r2SCAN+rVV10 with HSE06 band edges gives N-site Si (Si_N) in C₂H₉BKN in P2₁/c (atomic chemical potentials pinned by the products of host decomposition) a formation energy with Fermi level at valence band top (charge +1) of 0.02 eV. r2SCAN with HSE06 band edges gives an O interstitial (Oᵢ) in ordered Hf₀.₂₅Zr₀.₇₅O₂ in P1 (in the growth environment that most promotes this defect) a formation energy with Fermi level at valence band top (charge +2) of 0.92 eV. r2SCAN with HSE06 band edges predicts that Cd-site Pm (Pm_Cd) in ordered Cd₀.₇₅Zn₀.₂₅O in Pmn2₁ (Wyckoff 2a (0, 0.16, 0), at the chemical potential limit that most favors the defect) (remark: further charges may be stable; Its formation energy is below zero at every Fermi level, so either the crystal takes up this defect in bulk, or a competing phase that would limit it isn't listed) has a formation energy with Fermi level at valence band top (charge 0) of -0.44 eV. r2SCAN with HSE06 band edges gives interstitial Ge in SnGeO4 in I41md (in the growth that favours it most) (remark: further charges may be stable) a formation energy with Fermi level at valence band top (charge +2) of -2.44 eV. r2SCAN with HSE06 band edges gives Mn on Ga's site in Ga27As26N in P1 (site 1a at 0.7 0.38 0.38, in the growth that favours it most) (remark: further charges may be stable) a formation energy with Fermi level at valence band top (charge -1) of 0.78 eV. r2SCAN with HSE06 band edges gives Ti-site Nb (Nb_Ti) in pyrochlore thulium dititanate (in the growth environment that most promotes this defect) (remark: further charges may be stable) a formation energy with Fermi level at valence band top (charge +1) of -2.82 eV. r2SCAN with HSE06 band edges predicts that Cl on O's site in RbDyO2 in R-3m (in the growth that favours it most) (remark: further charges may be stable) has a formation energy with Fermi level at valence band top (charge +1) of -0.97 eV. r2SCAN with HSE06 band edges predicts that Cl on O's site in Ag2CdO4 in I41/a (in equilibrium with the phases into which the crystal would decompose) (remark: further charges may be stable) has a formation energy with Fermi level at valence band top (charge +1) of 0.37 eV. r2SCAN with HSE06 band edges gives La on Ba's site in BaV2TeO8 in P21/c (in the growth that favours it most) (remark: further charges may be stable) a formation energy with Fermi level at valence band top (charge +1) of -1.05 eV and a formation energy with Fermi level at valence band top (charge 0) of 1.59 eV. r2SCAN with HSE06 band edges predicts that interstitial Mg in MgCd3O4 in Pmmm (in the growth that favours it most) (remark: further charges may be stable) has a formation energy with Fermi level at valence band top (charge +2) of 0.80 eV and a formation energy with Fermi level at valence band top (charge +1) of 2.07 eV. r2SCAN with HSE06 band edges gives O-site C (C_O) in two-layer pseudowollastonite (monocalcium silicate) in C2/c (Wyckoff position 8f (0.11, 0.31, 0.75), at the chemical potential limit most favorable to the defect) (remark: further charges may be stable) a formation energy with Fermi level at valence band top (charge +4) of -2.42 eV and a formation energy with Fermi level at valence band top (charge +3) of -1.79 eV. r2SCAN with HSE06 band edges gives Sc on Al's site in ScAlTeO6 in P-31c (in the growth that favours it most) (remark: further charges may be stable) a formation energy with Fermi level at valence band top (charge 0) of 0.96 eV. r2SCAN with HSE06 band edges gives Zn-site Ni (Ni_Zn) in schafarzikite-type zinc antimonite (in the growth environment that most promotes this defect) a formation energy with Fermi level at valence band top (charge +2) of -0.64 eV, a formation energy with Fermi level at valence band top (charge +1) of -0.88 eV and a formation energy with Fermi level at valence band top (charge 0) of 0.04 eV. r2SCAN with HSE06 band edges predicts that Zn-site Sn (Sn_Zn) in zinc(II) oxide (in the growth environment that most promotes this defect) (remark: further charges may be stable) has a formation energy with Fermi level at valence band top (charge +1) of -0.85 eV. r2SCAN with HSE06 band edges predicts that a Ba interstitial (Baᵢ) in Y₂Ba₃O₆ in I4/mmm (in the growth environment that most promotes this defect) (remark: further charges may be stable) has a formation energy with Fermi level at valence band top (charge +2) of -5.15 eV. r2SCAN with HSE06 band edges predicts that Sr-site Gd (Gd_Sr) in GaSr₃N₃ in P6₃/m (in the growth environment that most promotes this defect) (remark: further charges may be stable) has a formation energy with Fermi level at valence band top (charge +1) of -0.86 eV and a formation energy with Fermi level at valence band top (charge 0) of 0.55 eV.